Calculated properties

Task: estimate the hybrid DFT (HSE06) result for Pt6Ge2S (space group P-62m, hexagonal).
Answer: density of states within about 0.2 eV of the Fermi level 0.236 states/eV per atom

Q: What does WC give for Ag2Rh3Zn (space group P4/mmm, tetragonal)?
A: The density of states within about 0.2 eV of the Fermi level is 1.475 states/eV per atom, the spin polarisation near the Fermi level is -10.92 % and the largest spin moment on one atom is 0.412 μB.

Task: estimate the AM05 result for ordered ZnGa0.5Al0.5 (space group C2/m, monoclinic) (under an applied pressure of 16 GPa).
Answer: density of states within about 0.2 eV of the Fermi level 0.276 states/eV per atom and mean Fermi velocity 13.87 10⁵ m/s

Q: What does DFT (r2SCAN) give for VPdSi (space group P6_3mc, hexagonal) (in the VCoSi lattice)?
A: The density of states within about 0.2 eV of the Fermi level is 0.946 states/eV per atom.

Task: estimate the hybrid DFT (HSE06) result for ordered W0.25Mo0.75N (space group P3m1, trigonal).
Answer: density of states within about 0.2 eV of the Fermi level 0.458 states/eV per atom, shear modulus (Hill average) 62.95 GPa, Young's modulus (Hill average) 176.4 GPa, elastic constant C11 336.3 GPa, elastic constant C12 216.5 GPa and elastic constant C13 268.1 GPa

Task: estimate the mBEEF result for W4Nb3 (space group R-3m, rhombohedral).
Answer: density of states within about 0.2 eV of the Fermi level 0.456 states/eV per atom

Q: What does hybrid DFT (HSE06) give for ZrSnSe3Te (space group P3m1, trigonal)?
A: The density of states within about 0.2 eV of the Fermi level is 0.110 states/eV per atom.

Task: estimate the WC result for GeHf2SiSb2 (space group P-4m2, tetragonal).
Answer: density of states within about 0.2 eV of the Fermi level 0.340 states/eV per atom

Q: What does DFT-LDA give for NbW2AlN4 (space group P3m1)?
A: The density of states within about 0.2 eV of the Fermi level is 0.448 states/eV per atom.

Q: What does AM05 give for Zr2RuZn2 (space group I4/mmm, tetragonal)?
A: The density of states within about 0.2 eV of the Fermi level is 0.750 states/eV per atom.

Task: estimate the DFT (PBEsol) result for VMoN (space group P31m, trigonal) (in the TiMoN lattice).
Answer: density of states within about 0.2 eV of the Fermi level 0.834 states/eV per atom

Task: estimate the HSE03 result for TiTaSb (space group I4/mmm) (+5.4% shear strain between [001] and [110]).
Answer: density of states within about 0.2 eV of the Fermi level 0.462 states/eV per atom, energy relative to the unstrained cell 6.325 meV/atom and shear stress 1.954 GPa

Task: estimate the DFT (PBEsol) result for corundum-type divanadium trioxide (uniaxial ε_[0001] = +2.4%, ε_⊥ = 0).
Answer: density of states within about 0.2 eV of the Fermi level 0.304 states/eV per atom and largest spin moment on one atom 0.886 μB
When unstrained V2O3 (R-3c) is measured, the ordered moment is 1.2 μB (for V).

Q: What does hybrid DFT (HSE06) give for Ti4MoWC4 (space group Pm, monoclinic) (biaxially strained by -0.75% in the (001) plane)?
A: The density of states within about 0.2 eV of the Fermi level is 0.182 states/eV per atom, the energy relative to the unstrained cell is 2.126 meV/atom and the mean in-plane stress, positive in tension is -4.205 GPa.

Q: What does DFT (r2SCAN) give for La2GaAl2Ge (space group P-6m2, hexagonal) (+1% equibiaxial strain in (0001), other strain components zero)?
A: The density of states within about 0.2 eV of the Fermi level is 0.408 states/eV per atom, the energy relative to the unstrained cell is 3.004 meV/atom and the mean in-plane stress, positive in tension is 1.966 GPa.

Task: estimate the SCAN result for PtRhSi (space group F-43m).
Answer: density of states within about 0.2 eV of the Fermi level 0.292 states/eV per atom and mean Fermi velocity 10.14 10⁵ m/s

Q: What does DFT (PBEsol) give for NiAu4In (space group P4/mmm, tetragonal) (in the NiAu4Ag lattice)?
A: The density of states within about 0.2 eV of the Fermi level is 0.446 states/eV per atom.

Q: What does DFT (PBEsol) give for Sn3Pb6Si (space group R3m)?
A: The density of states within about 0.2 eV of the Fermi level is 0.230 states/eV per atom.

Q: What does hybrid DFT (HSE06) give for SrTi2C2 (space group I4/mmm, tetragonal) (in the SrMn2C2 lattice)?
A: The density of states within about 0.2 eV of the Fermi level is 0.308 states/eV per atom.

Task: estimate the DFT (PBEsol) result for HfPt2Cu (space group P4/mmm, tetragonal).
Answer: density of states within about 0.2 eV of the Fermi level 0.611 states/eV per atom, mean Fermi velocity 3.584 10⁵ m/s, shear modulus (Hill average) 66.20 GPa, Young's modulus (Hill average) 180.3 GPa, elastic constant C11 286.3 GPa and elastic constant C12 188.9 GPa

Q: What does AM05 give for Y3PdZn2 (space group P4/mmm, tetragonal)?
A: The density of states within about 0.2 eV of the Fermi level is 0.694 states/eV per atom.

Task: estimate the OFR2 result for Zr2Cu2GeSiP2 (space group P-4m2, tetragonal).
Answer: density of states within about 0.2 eV of the Fermi level 0.147 states/eV per atom

Q: What does DFT (r2SCAN) give for LaIr2B2N (space group I4/mmm) (+1.6% uniaxial strain along [001], other dimensions held)?
A: The density of states within about 0.2 eV of the Fermi level is 0.179 states/eV per atom, the energy relative to the unstrained cell is 3.512 meV/atom and the uniaxial stress, positive in tension is 5.631 GPa.

Q: What does DFT (r2SCAN) give for BaPdGe3 (space group I4mm, tetragonal) (under an applied pressure of 1 GPa)?
A: The density of states within about 0.2 eV of the Fermi level is 0.379 states/eV per atom.